DFT results

an antiparallel bilayer of SnSe2 on GaSe with its upper layer shifted 1/6 of the cell's long diagonal from AbbA AcB stacking, sites lettered from the bottom, anions in capitals, strained to a common lattice, AbbA BaC is at 1/3 by r2SCAN+rVV10 (remark: not checked against measurements) => energy relative to AbbA BaC stacking 44.58 meV per unit cell, interlayer spacing between the facing atomic planes 3.623 Å, electrostatic potential step (vacuum above minus below) -40.7 mV